Computed values

| Crystal | Symmetry | Method | Remark | Result |
|---|---|---|---|---|
| TaCoIrPt | Pmmm | r2SCAN meta-GGA | - | elastic constant C11 403 GPa; elastic constant C12 205 GPa; elastic constant C13 205 GPa; elastic constant C22 471 GPa; elastic constant C23 188 GPa; elastic constant C33 413 GPa |
| Ba₂Mg₃Pt₂ | C2/m | r2SCAN meta-GGA | - | elastic constant C44 27.5 GPa; elastic constant C55 20.6 GPa; elastic constant C66 23.2 GPa; elastic constant C15 -0.7 GPa; elastic constant C25 -0.2 GPa; elastic constant C35 5.6 GPa |
| germanium dioxide | Ima2 | r2SCAN meta-GGA | - | elastic constant C11 110 GPa; elastic constant C12 48.2 GPa; elastic constant C13 15.0 GPa; elastic constant C22 37.7 GPa; elastic constant C23 4.9 GPa; elastic constant C33 44.3 GPa |
| Zr2TiNi4P4 | Pm | r2SCAN meta-GGA | - | elastic constant C44 110 GPa; elastic constant C55 77.7 GPa; elastic constant C66 103 GPa; elastic constant C15 -11.8 GPa; elastic constant C25 7.5 GPa; elastic constant C35 -19.5 GPa |
| MgZrPd₂Sb₂ | I4̄2d | r2SCAN meta-GGA | - | elastic constant C11 159 GPa; elastic constant C12 84.8 GPa; elastic constant C13 82.0 GPa; elastic constant C33 157 GPa; elastic constant C44 58.2 GPa; elastic constant C66 53.6 GPa |
| Y5MgAu6 | Immm | r2SCAN meta-GGA | - | elastic constant C44 30.2 GPa; elastic constant C55 29.3 GPa; elastic constant C66 26.8 GPa |
| tetragonal LaOF | P4/nmm | r2SCAN meta-GGA | - | elastic constant C11 187 GPa; elastic constant C12 95.8 GPa; elastic constant C13 68.6 GPa; elastic constant C33 193 GPa; elastic constant C44 40.6 GPa; elastic constant C66 76.0 GPa |
| BaSr2Fe2N4 | Immm | r2SCAN meta-GGA | elastically unstable | elastic constant C11 124 GPa; elastic constant C12 27.8 GPa; elastic constant C13 56.4 GPa; elastic constant C22 134 GPa; elastic constant C23 43.0 GPa; elastic constant C33 155 GPa |
| SrPdPt | Imma | r2SCAN meta-GGA | - | elastic constant C11 191 GPa; elastic constant C12 70.3 GPa; elastic constant C13 87.1 GPa; elastic constant C22 161 GPa; elastic constant C23 86.9 GPa; elastic constant C33 155 GPa |
| Pr₂Br₅ | P2₁/m | r²SCAN+rVV10 | - | elastic constant C44 21.5 GPa; elastic constant C55 19.4 GPa; elastic constant C66 17.9 GPa; elastic constant C15 -4.0 GPa; elastic constant C25 -3.2 GPa; elastic constant C35 -10.5 GPa |
| Sc4HfN4 | R-3m | r2SCAN meta-GGA | - | elastic constant C11 377 GPa; elastic constant C12 88.7 GPa; elastic constant C13 65.5 GPa; elastic constant C33 302 GPa; elastic constant C44 54.6 GPa; elastic constant C14 -11.2 GPa |
| Ca2Fe3O8 | P-1 | r²SCAN+U | - | elastic constant C24 -12.5 GPa; elastic constant C25 12.8 GPa; elastic constant C26 19.1 GPa; elastic constant C34 -15.2 GPa; elastic constant C35 -0.5 GPa; elastic constant C36 0.5 GPa |
| Tutton salt Cs₂Mg(SeO₄)₂·6H₂O | - | r2SCAN meta-GGA | - | elastic constant C11 36.2 GPa; elastic constant C12 16.6 GPa; elastic constant C13 21.5 GPa; elastic constant C22 40.5 GPa; elastic constant C23 14.4 GPa; elastic constant C33 40.0 GPa |
| La6RhIr2Pd | R3 | r2SCAN meta-GGA | - | elastic constant C11 68.3 GPa; elastic constant C12 37.6 GPa; elastic constant C13 35.2 GPa; elastic constant C33 68.7 GPa; elastic constant C44 20.8 GPa; elastic constant C14 -0.7 GPa |
| YFeCrO5 | P21/c | r²SCAN+U | - | elastic constant C11 361 GPa; elastic constant C12 124 GPa; elastic constant C13 124 GPa; elastic constant C22 211 GPa; elastic constant C23 128 GPa; elastic constant C33 342 GPa |
| silver pyrosilicate | C2/m | r2SCAN meta-GGA | elastically unstable | elastic constant C46 -4.2 GPa |